DFT results

According to rev-vdW-DF2//r2SCAN+rVV10, the reaction HfCp(OMe)3 → Hf(C5H5)(OMe)2* + OMe* (opening one of the surface's Si-Si bonds; HfCp(OMe)3 = (cyclopentadienyl)trimethoxohafnium) on Si(100)-(2×1) with two H per dimer, one on each dimer atom (surface cell area 1.18 nm²) (remark: not checked against measurements) has a ΔE, separated reactants → adsorbed products of 1.09 eV.
According to RPBE//rev-vdW-DF2, the elementary step H2* → 2H* on Rh(111) with a Cl precoverage of 7.0 × 10¹⁴ atoms/cm² (supercell area of 1.01 nm²) (remark: not checked against measurements) has a ΔE of reaction with adsorbates at infinite separation of -0.20 eV.